First-principles data

monoclinic VMo4(010) slab (C2/m, No. 12), 4.4 Å slab | r2SCAN+SOC | WF: 4.50 eV